| compound | space group | system | method | remark | ¹⁷⁷Hf HFC principal value Aii (lowest in magnitude) [MHz] | ¹⁷⁷Hf HFC principal value Aii (second largest in magnitude) [MHz] | principal component of A(¹⁷⁷Hf) with the largest absolute value [MHz] |
|---|---|---|---|---|---|---|---|
| monoclinic HfO2 | P21/c | W on Hf's site, charge +1, spin 1/2, about C1 symmetry, nucleus: Hf with 7 O at 2.03 to 2.23 Å, 3.92 Å from the atom with the most spin | hybrid DFT (HSE06) | hardly checked against measurements for such a metal; the isotropic part lacks core polarization | 5.07 | 5.20 | 6.20 |